Computed values

Compound, Symmetry, System, Theory, Remark, Result
ZrSnS4, Pmn21, "Mo substituting for Sn, 1 in 4", SCAN+rVV10, doubtful, total spin moment per cell 0.223 μB; max. atomic spin moment ms 0.220 μB
TiSc₂O₅, "Cmc2₁, no. 36", "Sc-site Ca (Ca_Sc) (site 1 of 2), 1 in 12", r²SCAN, -, total spin moment per cell 1 μB; max. atomic spin moment ms 0.484 μB
AlNbO₄ (aluminum niobate), "F4̄3m, no. 216", "O-site F (F_O), 1 in 16", r²SCAN, -, total spin moment per cell 1 μB
Ga₂S₂Se, "I4₁md, no. 109", "Ga-site Hg (Hg_Ga), 1 in 12", r²SCAN, "doubtful: the moment doesn't fit the electron count, so bands are partly filled on this k-mesh", total spin moment per cell 0.869 μB; max. atomic spin moment ms 0.227 μB
M'-yttrium tantalate, "P2/c, no. 13", "Ta-site Mn (Mn_Ta), 1 in 4", GGA-PBEsol, -, total spin moment per cell 2 μB; max. atomic spin moment ms 1.612 μB
zinc-blende mercury telluride, -, "Hg-site Co (Co_Hg), 1 in 16", GGA-PBEsol, "doubtful: the moment doesn't fit the electron count, so bands are partly filled on this k-mesh", total spin moment per cell 2.852 μB; max. atomic spin moment ms 1.888 μB
In3GaSe2S2, Cm, "neutral In vacancy (next to 1 Ga, 1 S and 2 Se), 24-atom cell", rVV10, -, total spin moment per cell 0.906 μB; max. atomic spin moment ms 0.164 μB
CrMnF₅, "C2/c, no. 15", "Mn-site Ga (Ga_Mn), 1 in 4", r²SCAN, -, total spin moment per cell 28 μB; max. atomic spin moment ms 4.331 μB
BaVF6, R-3m, "In substituting for V, 12.5% In", AM05, -, total spin moment per cell 6 μB; max. atomic spin moment ms 0.804 μB
Mn₅MgO₈, "I4̄m2, no. 119", "Mn-site Re (Re_Mn) (site 1 of 2), 1 in 10", B3PW91, not the ground state; doubtful, total spin moment per cell 38 μB; max. atomic spin moment ms 4.525 μB
rhombohedral germanium telluride, -, "Ge-site Cr (Cr_Ge), 3.7% Cr", AM05, -, total spin moment per cell 4 μB; max. atomic spin moment ms 3.823 μB
Cs2PtCl4, P4/mmm, "neutral Cs vacancy, 28-atom cell", r2SCAN+rVV10, -, total spin moment per cell 1 μB; max. atomic spin moment ms 0.142 μB
tetragonal LaVO4, I41/amd, "Sc substituting for V, 1 in 6", EV93, "doubtful: the moment doesn't fit the electron count, so bands are partly filled on this k-mesh", total spin moment per cell 1.376 μB; max. atomic spin moment ms 0.239 μB
In₂TiO₅ (indium titanate), "Cmcm, no. 63", "O-site N (N_O) (2-fold site), 1 in 30", r2SCAN+D3(BJ), -, total spin moment per cell 1 μB; max. atomic spin moment ms 0.652 μB
chalcopyrite CuBS₂, -, "B-site Sn (Sn_B), 1 in 8", HSE, doubtful, total spin moment per cell 0.500 μB; max. atomic spin moment ms 0.111 μB
Ba4Ta2O9, P63/m, "Ca substituting for Ta, 1 in 4", WC, -, total spin moment per cell 3 μB; max. atomic spin moment ms 0.872 μB
CoNa₄O₄, "P1̄, no. 2", "O-site Cl (Cl_O) (site 4 of 4), 1 in 16", r²SCAN, not the ground state, total spin moment per cell 19 μB; max. atomic spin moment ms 3.064 μB
Al₃Ga₂InP₆, "P4̄m2, no. 115", "neutral Ga self-interstitial (Gaᵢ), 24-atom cell", GGA-PBEsol, doubtful: the cell isn't fully relaxed, total spin moment per cell 0.000 μB; max. atomic spin moment ms 0.000 μB
ZrTiSe2Te2, -, "Ta substituting for Zr in a sheet, 1 in 12", GGA-PBEsol, doubtful, total spin moment per cell 2.915 μB; max. atomic spin moment ms 0.204 μB
BiMgK, "P4/nmm, no. 129", "neutral Mg monovacancy (V_Mg), 24-atom cell", GGA-PBEsol, doubtful, total spin moment per cell 0.220 μB; max. atomic spin moment ms 0.026 μB
Mg₂SiO₄ (magnesium orthosilicate), "Cmc2₁, no. 36", "Si-site As (As_Si), 1 in 6", LDA, -, total spin moment per cell 0.961 μB; max. atomic spin moment ms 0.256 μB
Ag₂BeSiSe₄, "I4̄, no. 82", "Ag-site Mn (Mn_Ag) (site 1 of 2), 25% Mn", PBEsol+U, "doubtful: the moment doesn't fit the electron count, so bands are partly filled on this k-mesh", total spin moment per cell 4.292 μB; max. atomic spin moment ms 4.460 μB
BiLi₆KO₆, "R3̄m, no. 166", "neutral Li monovacancy (V_Li), 28-atom cell", LDA, -, total spin moment per cell 0.926 μB; max. atomic spin moment ms 0.135 μB
Pb₂ScNaO₆, "R3, no. 146", "Pb-site In (In_Pb) (site 1 of 2), 1 in 6", TASK, -, total spin moment per cell 1 μB; max. atomic spin moment ms 0.285 μB